First-principles data

a free-standing (001) slab of polar orthorhombic (Pca21) Hf0.5Zr0.5O2 with 6 cation layers (polar axis c, Hf and Zr in alternate planes, 1×2 cell, with 2 × (OH⁻ added on the positive face and H⁺ added on the negative face), doped with 1 Ta for Hf and 1 N for O per 53 Å² cell, dopants in the middle layers) was studied in one-shot HSE06 on r²SCAN+rVV10 orbitals and geometries (remark: not checked against measurements), where its solution energy (taking up monoclinic TaON and giving off monoclinic HfO2) equals 0.510 eV per Ta.